First-principles data

V_N^0 (site 2 of 4) in ordered In0.75Ga0.25N [P3m1, No. 156] (32-atom supercell, elemental reference states) was studied in GGA-PBE, where its ΔE_f equals 1.2 eV.